Formula & Method & γ [J/m²] & Margin to a phase boundary [eV] & E_seg [eV] \\
\hline
Sn impurity in strained Si(001) under Br (ε = +1.3%, Δμ_Br = −0.55 eV) & DFT-r2SCAN & 0.871 & 0.52 & -0.245 \\